DFT results

Within DD-RSH-CAM, barium at the molybdenum position (Ba_Mo) in 2H-MoS2 (remark: not converged with the cell's size) is found to have a (−1/0) level relative to the valence band maximum of 0.19 eV and a (−1/0) level's depth below the conduction band minimum of 1.28 eV.